At the r2SCAN level, lithium replacing silver (Li_Ag) (site 3 of 3) in Ag₅Cu₂ (I4/mmm, #139) (sublattice concentration 1/25) shows a substitution energy of -0.46 eV.

According to PBEsol, gallium replacing zinc (Ga_Zn) in Y₃Zn (P4/mmm, #123) (sublattice concentration 1/8) has a substitution energy of -0.57 eV.

According to PBEsol, phosphorus replacing oxygen (P_O) (next to 4 Ta) in Mg₃Ta₆O₁₁ (P3̄m1, #164) (sublattice concentration 1/22) has a substitution energy of 6.19 eV.

At the optB88-vdW level, titanium replacing germanium (Ti_Ge) in orthorhombic MgGeN₂ (Pna2₁, #33) (sublattice concentration 1/8) (remark: doubtful: it includes the strain energy of another functional's geometry) shows a substitution energy of -2.97 eV.

According to HSE06, W substituting for Mo in β-MoB2 (R-3m) (1 in 8) has a substitution energy of 0.31 eV.

At the PET-OMat-S (machine-learned potential) level, aluminum replacing mercury (Al_Hg) in MgCd₂HgTe₄ (I4̄2m, #121) (sublattice concentration 1/4) shows a substitution energy of -0.28 eV.

According to HSE06, Ge substituting for Cu (site 2 of 2) in Cu3SbS4 (Pmn21) (1 in 12) (remark: doubtful: it includes the strain energy of another functional's geometry) has a substitution energy of 1.53 eV.

According to PBEsol, cobalt replacing palladium (Co_Pd) in RhPdGa (I4mm, #107) (sublattice concentration 1/9) has a substitution energy of 0.98 eV.

According to r2SCAN, Cu substituting for Ni (5-fold site) in YNi3Si3 (I4/mmm) (1 in 12) has a substitution energy of 0.97 eV.

At the r2SCAN+SOC level, Si substituting for C (next to 2 Ta and 4 Ti) in TaTi4C5 (I4/m) (1 in 15) (remark: doubtful: it includes the strain energy of another functional's geometry) shows a substitution energy of 3.91 eV.

At the PET-OMAD-S (machine-learned potential) level, arsenic replacing phosphorus (As_P) in Ba₂ScP₂ (C2/c, #15) (sublattice concentration 1/12) shows a substitution energy of -0.02 eV.

At the PBEsol level, Sn substituting for Nb in BiNbO4 (C2/c) (1 in 4) shows a substitution energy of 5.48 eV.

At the PET-OMAD-S (machine-learned potential) level, silicon replacing arsenic (Si_As) (next to 4 In) in In₃AlP₂As₂ (P3m1, #156) (sublattice concentration 1/8) shows a substitution energy of 1.32 eV.

At the SevenNet-l3i5 (machine-learned potential) level, Si substituting for P (site 4 of 4) in Nb8As3P5 (Amm2) (1 in 10) shows a substitution energy of 1.51 eV.

At the PBEsol level, chlorine replacing sulfur (Cl_S) in zinc-blende HgS (sublattice concentration 1/16) (remark: doubtful) shows a substitution energy of -0.33 eV.

At the r2SCAN+SOC level, boron replacing germanium (B_Ge) (site 2 of 2) in Ge₂Si₃C₃ (Pm, #6) (sublattice concentration 1/8) (remark: doubtful: it includes the strain energy of another functional's geometry) shows a substitution energy of -0.75 eV.

At the SevenNet-l3i5 (machine-learned potential) level, oxygen replacing nitrogen (O_N) (site 8 of 8) in ScIn₃Ga₄N₈ (Pm, #6) (sublattice concentration 1/16) shows a substitution energy of -1.96 eV.

According to r2SCAN, titanium replacing vanadium (Ti_V) in VRuPtNi (Pmmm, #47) (sublattice concentration 1/8) has a substitution energy of -1.19 eV.

At the PET-OMat-S (machine-learned potential) level, palladium replacing copper (Pd_Cu) (12-fold site) in Cu₇Al₆ (R3̄m, #166) (sublattice concentration 1/28) shows a substitution energy of -0.94 eV.

At the PET-OMat-S (machine-learned potential) level, selenium replacing sulfur (Se_S) in Hg₂ZnSTe₂ (I4̄m2, #119) (sublattice concentration 1/5) shows a substitution energy of -0.19 eV.

According to PET-MAD-S 1.6 (machine-learned potential), germanium replacing indium (Ge_In) in Y₄InS₂ (P2₁/m, #11) (sublattice concentration 1/4) has a substitution energy of -0.64 eV.

According to r2SCAN, Sb substituting for As (site 6 of 8) in InAl3B4As8 (Cm) (1 in 24) has a substitution energy of 0.18 eV.

At the optB88-vdW level, Hg substituting for Ag (site 2 of 2) in BaAg2SnS3Se (P1) (1 in 8) (remark: doubtful: it includes the strain energy of another functional's geometry) shows a substitution energy of 0.81 eV.

According to r2SCAN, Sc substituting for Ga in SC16 GaAs (Pa-3) (1 in 16) has a substitution energy of -1.26 eV.